Simulation summary

Task: estimate the r2SCAN on HSE06 geometries result for Ag on Si's site in diamond cubic Si (Fd-3m) (charge 0, spin 1/2, about Cs symmetry, nucleus: Si with 4 Si at 2.35 to 2.37 Å, 2.35 Å from the atom with the most spin, mean of 2 alike) (remark: not the lowest state that a search found; not HSE06's ground state; may be spin-contaminated; sensitive to the k-mesh).
Answer: integrated spin magnetization in the atom's Voronoi volume -0.016 electrons